DFT results

TiZrO4 (R-3m)
functional: DFT (PBE)
average electron effective mass: 0.93 m₀

IrSn₄ intermetallic (Ccce), +0.75% biaxial strain in the (001) plane
functional: revPBE
mean density of states in a window of roughly ±0.2 eV centred on E_F: 0.384 states/eV per atom

magnesium mercury oxide (Mg₂HgO₃) (P-3m1)
functional: DFT-LDA
remark: doubtful
directional harmonic mean hole mass ⟨1/m_h*⟩⁻¹: 1.403 m₀

Li₂Sr₆SbAsO₁₂ (R-3), +1.6% biaxial strain in the (11-20) plane, other dimensions held
functional: r2SCAN meta-GGA
strain-induced change in total energy: 4.991 meV atom⁻¹
mean biaxial stress (tension positive): 3.527 GPa

Ni3Au4 (Cm), no spin
functional: DFT (PBEsol)
a: 9.318 angstrom
cell length b: 2.790 angstrom
c lattice constant: 7.632 angstrom
ρ: 16.14 g/cm^3
average distance from each atom to its closest neighbor: 2.552 angstrom

Ba₂ZrSi₂O₈ (P4bm), -1.5% biaxial strain in the (001) plane
functional: PET-MAD-S 1.6 (machine-learned potential)
strain-induced change in total energy: 4.174 meV atom⁻¹
mean biaxial stress (tension positive): -2.903 GPa

2H-MoTe2 (P63/mmc), +1% biaxial strain in the (0001) plane
functional: GW (G0W0@LDA)
calculated band-gap energy: 0.9 eV
experiment: unstrained MoTe2 (2H, P63/mmc): band gap = 1.0 eV

RbKO (P4/nmm)
functional: HSE06 hybrid DFT
calculated min. direct gap: 2.808 eV